| crystal | symmetry | case | theory | remark | result | lab value |
|---|---|---|---|---|---|---|
| TiMnCoGa | F-43m | -2.4% biaxial strain in the (001) plane | LDA | - | volume 12 Å³/atom | - |
| Pt₃Fe₄ | I4/mmm | - | PBEsol | - | net moment 1.8 μB/atom | - |
| KOsO₃ | Pm3̄m | - | PET-OMat-S (machine-learned potential) | - | volume 12 Å³/atom | - |
| CoPt3 | Pm-3m | - | EAM (force field) | - | longitudinal speed of sound in a polycrystal 4.514 km/s; transverse speed of sound in a polycrystal 2.053 km/s; elastic Debye temperature 286.2 K | - |
| Cu₅PdNi₂ | I4/mmm | - | EAM (force field) | - | volume 12 Å³/atom | - |
| Rh₃Ni₂Cu | P3m1 | - | PBEsol | - | volume 12 Å³/atom | - |
| SrZnSn | P6̄m2 | on the lattice of SrAgSn | HSE06 | - | calculated band gap 0.0 eV | - |
| Si₂H₂Cl₄ | P2₁/c | - | rVV10 | - | volume 22 Å³/atom | - |
| TaSTe | F4̄3m | - | PBEsol | doubtful: the cell is unstable against strain in DFT | elastic constant C11 15.32 GPa; elastic constant C12 66.60 GPa; elastic constant C44 -9.98 GPa | - |
| SnO₂ | Pbca | - | PBEsol | - | calculated smallest direct gap 1.166 eV | SnO2 (P42/mnm): band gap 3.7 eV (n-type) |
| Ag₂MgGeSe₂Te₂ | P1 | - | PET-MAD-S 1.6 (machine-learned potential) | - | bulk modulus 41 GPa | - |
| SnTe₂ | P6₃/mmc | - | rVV10 | doubtful | density of states within about 0.2 eV of the Fermi level 0.501 states/eV per atom; energy relative to the pyrite structure 94.69 meV/atom | - |